Calculated properties

formula	symmetry	theory	energy of mixing ΔE_mix (reference states: KNaO and KAgO, both in space group P4/nmm) [meV atom⁻¹]
K2NaAgO2	P-4m2	rVV10	1.227